DFT results

Calculations on Cu6Hf2ZrAs6 (#162) with HSE06 (remark: doubtful: it includes the strain energy of another functional's geometry) yield a mixing enthalpy with respect to P-3m1 Cu2HfAs2 and P-3m1 Cu2ZrAs2 of 0.515 meV/atom.